r2SCAN+rVV10 with HSE06 band edges gives a SiO2(100) [P41212]/cubic Sc2O3(110) junction a ΔEv (film relative to the substrate) of -0.887 eV and a ΔEc (film relative to the substrate) of 0.983 eV.
HSE06 with r2SCAN's spin-orbit shift predicts that a MoSi2N4/MgAl2S4 van der Waals heterostructure has a calculated band gap Eg of the bottom layer of 3.02 eV and a calculated band gap Eg of the top layer of 2.40 eV.
r2SCAN+rVV10 predicts that cubic Si(110) grown on cubic GaP(110) has an interfacial work of separation of 2.81 J m⁻², a smallest cross-interface atomic separation of 2.28 Å and an interface dipole barrier of 0.111 eV.
r2SCAN+rVV10 gives C54 RuAl2(001) grown on rhombohedral Al2O3(0001) an interfacial work of separation of 1.68 J m⁻², a smallest cross-interface atomic separation of 2.34 Å and an interface dipole barrier of 1.25 eV.